DFT results

When La on Ca's site in Ca6GaN5 in P63/mcm is calculated with r²SCAN with HSE06 band edges, the (+/0) donor level above the valence band is 1.60 eV and the (+/0) donor level below the conduction band is 0.03 eV.

When a H interstitial defect in lithium hexachloroniobate in R$\bar{3}$, No. 148 is calculated with r²SCAN+rVV10 with HSE06 band edges (remark: further charges may be stable; The perfect crystal gains by a distortion that a defect or a carrier set off in another calculation, so it is probably unstable at 0 K, and these numbers are for the undistorted form), the (+/0) donor level above the valence band is 2.40 eV and the (+/0) donor level below the conduction band is 0.73 eV.